Calculated properties

Within r²SCAN, Pt5 Rh5 W2 (C2/m) is found to have a calculated band gap of 0.0 eV.
C1 S2 Sc3 (C2/m) was studied in r²SCAN, where its field gradient Vzz (C) equals 0.02 ×10²¹ V/m².
Co2 Rh1 Y5 (I4/mcm) was studied in r²SCAN, where its states at the Fermi level equals 0.81 per eV per atom.
Within r²SCAN, Al1 Mn1 Pt2 (P4/mmm) is found to have a mean Bader charge (Pt) of -1.49 e, a mean Bader charge (Mn) of 0.95 e and a mean Bader charge (Al) of 2.03 e.
Within r2SCAN+U+rVV10, Cl2 Cs2 I2 Mn1 (C2/m) is found to have a net magnetic moment of 0.0 μB/atom.
Within r²SCAN, ScHfRhCu (F-43m) is found to have an interband ε2 (0.5 eV) of 91, an interband ε2 (0.75 eV) of 52, an interband ε2 (1 eV) of 26, an interband ε2 (1.25 eV) of 12, an interband ε2 (1.5 eV) of 8.4 and an interband ε2 (2 eV) of 8.3.
BaB2Se4 (I4/m) was studied in r²SCAN, where its electrons per atom (filled shells, Ba 5p) equals 6.0, its band centre from the valence band top (filled shells, Ba 5p) equals -13.12 eV, its electrons per atom (filled shells, B 2p) equals 2.3, its electrons per atom (filled shells, Se 4p) equals 4.5 and its band centre from the valence band top (filled shells, Se 4p) equals -2.45 eV.
Within r²SCAN, B2 Ca3 Ni6 Si1 (R-3m) is found to have an absorption of a small sphere in water (400 to 700 nm) of 24 μm²/μm³ and an absorption of a small sphere in water (700 to 1350 nm) of 5.9 μm²/μm³.